cobalt trichloride (CoCl<sub>3</sub>), neutral Cl monovacancy (V<sub>Cl</sub>) in a sheet, supercell of 32 atoms
functional: DFT (LDA)
cell spin magnetic moment: 2.994 Bohr magnetons
largest atomic spin magnetic moment: 1.151 Bohr magnetons

Mg6RhPt in C2/m
functional: DFT-PBEsol
electronic density of states near the Fermi level (within about 0.4 eV): 0.351 states/eV per atom